Simulation summary

| crystal | space group | theory | result |
|---|---|---|---|
| magnesium indium telluride (MgIn2Te4) | I-42m, no. 121 | r2SCAN+rVV10 | density of states effective mass for electrons 0.16 m0; NC (300 K) 1.6e+18 cm^-3; energy distance from the lowest conduction band to the next 1.21 eV; hole effective mass mp* 0.56 m0; density-of-states mass md* for holes 1.5 m0; effective valence band density of states (300 K) 4.6e+19 cm^-3 |
| K2SrThTe4 | P2/m, no. 10 | r2SCAN+rVV10 | density of states effective mass for electrons 1.0 m0; NC (300 K) 2.6e+19 cm^-3; energy distance from the lowest conduction band to the next 0.78 eV; hole effective mass mp* 0.77 m0; density-of-states mass md* for holes 0.97 m0; effective valence band density of states (300 K) 2.4e+19 cm^-3 |
| BaMgZnO3 | Cmcm, no. 63 | r2SCAN | density of states effective mass for electrons 0.35 m0; NC (300 K) 5.1e+18 cm^-3; energy distance from the lowest conduction band to the next 0.81 eV; hole effective mass mp* 1.4 m0; density-of-states mass md* for holes 3.6 m0; effective valence band density of states (300 K) 1.7e+20 cm^-3 |
| GeSi15 | P1, no. 1 | r2SCAN | density of states effective mass for electrons 1.2 m0; NC (300 K) 3.2e+19 cm^-3; energy distance from the lowest conduction band to the next 0.07 eV; hole effective mass mp* 0.32 m0; density-of-states mass md* for holes 1.1 m0; effective valence band density of states (300 K) 3e+19 cm^-3 |
| MgScVS4 | Imma, no. 74 | r2SCAN | density of states effective mass for electrons 1.1 m0; NC (300 K) 2.9e+19 cm^-3; energy separation to the next conduction band of the same spin 0.19 eV; hole effective mass mp* 13 m0; density-of-states mass md* for holes 13 m0; effective valence band density of states (300 K) 1.2e+21 cm^-3 |
| BaMn2TiSi2O10 | P2_1/m, no. 11 | r2SCAN+U | density of states effective mass for electrons 3.3 m0; NC (300 K) 1.5e+20 cm^-3; energy separation to the next conduction band of the same spin 0.69 eV; spin splitting between the conduction band edges 2.81 eV; hole effective mass mp* 5.8 m0; density-of-states mass md* for holes 6.4 m0 |
| CsBa2MoF8 | P2/m | r2SCAN+U | density of states effective mass for electrons 0.60 m0; NC (300 K) 1.2e+19 cm^-3; energy separation to the next conduction band of the same spin 0.26 eV; density-of-states mass md* for holes 18 m0; effective valence band density of states (300 K) 2e+21 cm^-3; separation of the two highest valence bands in the VBM spin channel 0.13 eV |
| Cs2Mo3O9(SeO3) | P63 | r2SCAN | density of states effective mass for electrons 15 m0; NC (300 K) 1.5e+21 cm^-3; energy distance from the lowest conduction band to the next 0.00 eV; hole effective mass mp* 30 m0; density-of-states mass md* for holes 14 m0; effective valence band density of states (300 K) 1.3e+21 cm^-3 |
| Li2Mg2Si4O11 | P-1 | r2SCAN | density of states effective mass for electrons 0.50 m0; NC (300 K) 8.7e+18 cm^-3; energy distance from the lowest conduction band to the next 1.92 eV; hole effective mass mp* 15 m0; density-of-states mass md* for holes 13 m0; effective valence band density of states (300 K) 1.1e+21 cm^-3 |
| O3-sodium chromite | R-3m, no. 166 | r2SCAN+U | density of states effective mass for electrons 3.1 m0; NC (300 K) 1.4e+20 cm^-3; energy separation to the next conduction band of the same spin 0.00 eV; hole effective mass mp* 3.8 m0; density-of-states mass md* for holes 4.9 m0; effective valence band density of states (300 K) 2.7e+20 cm^-3 |
| BaNpTaO6 | P-31c, no. 163 | r2SCAN | density of states effective mass for electrons 11 m0; NC (300 K) 8.7e+20 cm^-3; energy separation to the next conduction band of the same spin 0.00 eV; spin splitting between the conduction band edges 0.60 eV; hole effective mass mp* 10 m0; density-of-states mass md* for holes 4.9 m0 |
| TlIn2GaCl6 | R3, no. 146 | r2SCAN+rVV10 | density of states effective mass for electrons 1.8 m0; NC (300 K) 6e+19 cm^-3; energy distance from the lowest conduction band to the next 0.84 eV; hole effective mass mp* 2.4 m0; density-of-states mass md* for holes 6.6 m0; effective valence band density of states (300 K) 4.2e+20 cm^-3 |